DFT results

Compound	Symmetry	Case	experiment	Functional	Remark	Result
orthorhombic NbAsSe	Immm	-	-	DFT (r2SCAN)	-	lattice parameter a 3.634 Å; cell length b 5.106 Å; lattice constant c 12.31 Å; density 7.177 g/cc; average nearest-neighbor distance 2.644 Å; average nearest-neighbor distance around Nb (CN = 9) 2.753 Å
hexagonal NaBeP	P-6m2	Al substituting for Be, with 25% aluminum	-	DFT (r2SCAN)	-	lattice parameter a 3.741 Å; lattice constant c 4.491 Å; average bond length at the dopant site (3 nearest neighbors) 2.279 Å; lattice volume change on a per-atom basis 5.133 %
orthorhombic Cd2HgS2Se	Imm2	-	-	hybrid DFT (HSE06)	-	lattice parameter a 4.235 Å; cell length b 4.234 Å; lattice constant c 17.91 Å; density 5.877 g/cc; average nearest-neighbor distance 2.575 Å; minimum distance between any two atoms 2.555 Å
tetragonal palladium sulfide	P42/mmc	Se substituting for S, with 2.78% selenium	-	DFT (r2SCAN)	-	lattice parameter a 3.503 Å; lattice constant c 6.176 Å; average bond length at the dopant site (4 nearest neighbors) 2.408 Å; lattice volume change on a per-atom basis 0.471 %
MnPdGa2	P4/mmm	-	-	DFT-PBEsol	-	lattice parameter a 2.778 Å; lattice constant c 6.972 Å; density 9.283 g/cc; average nearest-neighbor distance 2.604 Å; minimum distance between any two atoms 2.580 Å
hexagonal Zr5NiSb3	P63/mcm	Sc substituting for Zr (8-fold site), 1/20 substitution	-	DFT (r2SCAN)	-	lattice parameter a 8.612 Å; lattice constant c 5.788 Å; average bond length at the dopant site (8 nearest neighbors) 2.993 Å; lattice volume change on a per-atom basis -0.004 %
trigonal lead iodide	P3m1	-	PbI2 (hexagonal (brucite type), P-3m1): density = 6.16 g/cm³	r2SCAN+rVV10	-	lattice parameter a 4.560 Å; lattice constant c 105.9 Å; density 6.019 g/cc; average nearest-neighbor distance 3.236 Å; average spacing between adjacent layers 7.063 Å
L21 MnCo2Sn	-	Li substituting for Co, with 12.5% lithium	-	DFT-PBEsol	-	lattice parameter a 5.918 Å; average bond length at the dopant site (8 nearest neighbors) 2.574 Å; lattice volume change on a per-atom basis 0.891 %
cubic iron(II,III) oxide	Fd-3m	Zr substituting for Fe (4-fold site), with 16.7% zirconium	-	DFT-PBEsol	doubtful: the cells may be in different spin or electronic states, so their differences needn't come from the stated change	lattice parameter a 8.526 Å; lattice volume change on a per-atom basis 18.96 %
monoclinic Sr4PSe2	P21/m	C substituting for P, 1/4 substitution	-	DFT (r2SCAN)	-	lattice parameter a 4.295 Å; cell length b 14.60 Å; lattice constant c 7.493 Å; average bond length at the dopant site (6 nearest neighbors) 2.837 Å; lattice volume change on a per-atom basis -1.740 %
orthorhombic TaNbNi	Fddd	-	-	DFT (r2SCAN)	-	lattice parameter a 5.057 Å; cell length b 8.431 Å; lattice constant c 17.48 Å; density 11.86 g/cc; average nearest-neighbor distance 2.552 Å; minimum distance between any two atoms 2.458 Å
hexagonal TaMoRu3Pt3	P-6m2	Pd substituting for Pt, 1/9 substitution	-	DFT (r2SCAN)	-	lattice parameter a 5.545 Å; lattice constant c 4.415 Å; average bond length at the dopant site (12 nearest neighbors) 2.750 Å; lattice volume change on a per-atom basis -0.115 %